{"formula": "beta-N4Si3", "case": "rhenium on the silicon site, charge +1, spin 1, about Cs symmetry, nucleus: Si with 4 N at 1.71 to 1.76 Å, 2.93 Å from the atom with the most spin", "xc": "DFT-HSE06", "remark": "the isotropic part lacks core polarization", "²⁹Si Fermi contact term [MHz]": -21.1, "axial component b of the ²⁹Si hyperfine tensor (A∥ = a + 2b) [MHz]": -1.35}